DFT results

With HSE06 on r2SCAN geometries, we obtain for Mn_Ga at the (111) intrinsic stacking fault in gallium(III) antimonide (space group #216) (net charge -1 e) (remark: not checked against measurements) a dopant segregation energy at the site closest to the fault plane, taken from the side of the polar fault with the lower dopant energy, negative values meaning segregation is favored of -0.018 eV.

With DFT (r2SCAN), we obtain for Mo on Ru's site at the I2 stacking fault on (0001) in Ru (space group P63/mmc) (remark: not checked against measurements) an E_seg at the site nearest the fault plane, negative for binding of -0.050 eV.

Calculations on substitutional Rh solute on the Ti site at the (0001) deformation fault (I2) in titanium (space group #194) with DFT (r2SCAN) (remark: not checked against measurements; this method probably overstates the magnetism) yield an E_seg at the site nearest the fault plane, negative for binding of -0.112 eV and a minimum segregation energy among sites near the fault, negative if attractive of -0.205 eV.

With HSE06 on r2SCAN geometries (VASP), we obtain for Zr_Ga at the (111) intrinsic stacking fault in gallium monophosphide (space group #216) (net charge +1 e) (remark: not checked against measurements; uncertain by about 0.005 eV from the potential step across the fault) a dopant segregation energy at the site closest to the fault plane, taken from the side of the polar fault with the lower dopant energy, negative values meaning segregation is favored of -0.138 eV.

With RPBE on rescaled rev-vdW-DF2 geometries, we obtain for the Co/Si-terminated (110) face of CoSi2 with one tungsten atom substituted at a top-layer cobalt site (remark: the same calculation in rev-vdW-DF2 missed its lab check on pure metals; reference state: metastable, as the impurity lies lower away from the site) an E_segr from a like site at 3.8 Å depth to this site (negative if exothermic) of -0.60 eV.

With r2SCAN (VASP), we obtain for As on Si's site at the single Shockley stacking fault (3,1) on (0001) in SiC (space group P63mc) (4H polytype, Zhdanov numbers counted towards the Si face, charge +1) (remark: not checked against measurements; uncertain by about 0.005 eV from the potential step across the fault) a segregation energy (on the site nearest the fault plane, negative if bound, from the bulk's hexagonal site, from the side of the polar fault on which the guest's energy is lower) of 0.026 eV and a segregation energy (on the lowest site near the fault, negative if bound, from the bulk's hexagonal site, from the side of the polar fault on which the guest's energy is lower) of 0.000 eV.

Calculations on Cu on Mo's site at the coherent twin boundary on (112) in Mo (space group Im-3m) with PBEsol on r2SCAN geometries (remark: not checked against measurements) yield an E_seg at the site nearest the fault plane, negative for binding of -0.071 eV and a minimum segregation energy among sites near the fault, negative if attractive of -0.324 eV.

With HSE06 on r2SCAN geometries (VASP), we obtain for C_In at the (111) intrinsic stacking fault in indium monophosphide (space group #216) (net charge +1 e) (remark: not checked against measurements; uncertain by about 0.005 eV from the potential step across the fault) a dopant segregation energy at the site closest to the fault plane, taken from the side of the polar fault with the lower dopant energy, negative values meaning segregation is favored of 0.018 eV and a dopant segregation energy at the most favorable site near the fault, taken from the side of the polar fault with the lower dopant energy, negative values meaning segregation is favored of -0.030 eV.

Calculations on Fe_Zn at the (111) intrinsic stacking fault in zinc monoselenide (space group #216) (net charge +1 e) with HSE06 on r2SCAN geometries (remark: not checked against measurements) yield a dopant segregation energy at the site closest to the fault plane, taken from the side of the polar fault with the lower dopant energy, negative values meaning segregation is favored of -0.003 eV.

With PBEsol on rescaled r2SCAN geometries (VASP), we obtain for Sb_Ag at the (111) intrinsic stacking fault in metallic silver (space group #225) (remark: not checked against measurements) an E_seg at the site nearest the fault plane, negative for binding of -0.083 eV.

Calculations on Si_Al at the (111) intrinsic stacking fault in aluminum monophosphide (space group #216) (net charge +1 e) with HSE06 on r2SCAN geometries (VASP) (remark: not checked against measurements; uncertain by about 0.005 eV from the potential step across the fault) yield a dopant segregation energy at the site closest to the fault plane, taken from the side of the polar fault with the lower dopant energy, negative values meaning segregation is favored of 0.056 eV and a dopant segregation energy at the most favorable site near the fault, taken from the side of the polar fault with the lower dopant energy, negative values meaning segregation is favored of 0.009 eV.

Calculations on substitutional Hf on the Rh site at the maximum of the generalized stacking fault energy (GSFE) curve for 1/6[11-2] slip on the (111) plane in elemental rhodium (space group #225) with RPBE on r2SCAN geometries (remark: not checked against measurements) yield an E_seg at the site nearest the fault plane, negative for binding of -0.102 eV and a minimum segregation energy among sites near the fault, negative if attractive of -0.127 eV.

With PBEsol on r2SCAN geometries, we obtain for substitutional Bi solute on the N site at the (0001) deformation fault (I2) in indium mononitride (space group #186) (net charge 0 e) (remark: not checked against measurements) an E_seg at the site nearest the fault plane, negative for binding of -0.180 eV.

Calculations on copper interstitial at an intrinsic-type stacking fault with (111) fault plane in aluminium arsenide (space group #216) (net charge +1 e) with HSE06 on r2SCAN geometries (remark: not checked against measurements) yield a minimum segregation energy over sites in the planar fault, for the side of the polar fault on which the defect has the lower energy, negative if bound to the fault of 0.164 eV and a dopant segregation energy at the most favorable site near the fault, taken from the side of the polar fault with the lower dopant energy, negative values meaning segregation is favored of -0.006 eV.

With HSE06 on r2SCAN geometries (VASP), we obtain for interstitial Pd atom at a coherent twin interface on the (111) plane of germanium (space group #227) (net charge 0 e) (remark: not checked against measurements; the reference site may not be converged) a segregation energy for the most stable site in the planar fault, with negative values meaning binding of -0.088 eV.

Calculations on As on Ga's site at the I1 stacking fault on (0001) in GaN (space group P63mc) (charge 0) with HSE06 on r2SCAN geometries (remark: not checked against measurements) yield an E_seg at the site nearest the fault plane, negative for binding of -0.090 eV.

Calculations on Ge on Nb's site at the top of the slip by 1/2[1-11] on (110) in Nb (space group Im-3m) with RPBE on r2SCAN geometries (remark: not checked against measurements) yield an E_seg at the site nearest the fault plane, negative for binding of -0.143 eV.

Calculations on Ca on In's site at the coherent twin boundary on (111) in InAs (space group F-43m) (a rotation twin, charge -1) with HSE06 on r2SCAN geometries (remark: not checked against measurements) yield a dopant segregation energy at the site closest to the fault plane, taken from the side of the polar fault with the lower dopant energy, negative values meaning segregation is favored of -0.041 eV.

Calculations on Ru substituting for Al at the (111) coherent twin boundary in aluminium (space group #225) with PBEsol on rescaled r2SCAN geometries (VASP) (remark: not checked against measurements; the reference site may not be converged) yield an E_seg at the site nearest the fault plane, negative for binding of 0.021 eV and a minimum segregation energy among sites near the fault, negative if attractive of -0.014 eV.

With PBEsol on r2SCAN geometries, we obtain for interstitial carbon atom at an I₂-type stacking fault on (0001) in zirconium (space group #194) (remark: not checked against measurements) a segregation energy for the most stable site in the planar fault, with negative values meaning binding of -0.004 eV.

Calculations on Cd_Zn at the (0001) I1 stacking fault in zinc monoxide (space group #186) (net charge 0 e) with PBEsol on r2SCAN geometries (remark: not checked against measurements) yield an E_seg at the site nearest the fault plane, negative for binding of -0.016 eV.

Calculations on Sc on Al's site at the antiphase boundary on (110) in IrAl (space group Pm-3m) (with a shift of 1/2[1-11], after sliding sideways from the ideal structure) with DFT (r2SCAN) (remark: not checked against measurements) yield an E_seg at the site nearest the fault plane, negative for binding of 0.072 eV.

Calculations on Ti in place of one Si atom 0.6 Å below the Co/Si-terminated CoSi(100) surface with rev-vdW-DF2 (remark: this method missed its lab check on pure metals) yield an E_segr from a like site at 4.4 Å depth to this site (negative if exothermic) of -0.20 eV.

With PBEsol on r2SCAN geometries, we obtain for substitutional Mg on the Ir site at the maximum of the generalized stacking fault energy (GSFE) curve for 1/6[11-2] slip on the (111) plane in iridium (space group #225) (remark: not checked against measurements) an E_seg at the site nearest the fault plane, negative for binding of -0.168 eV.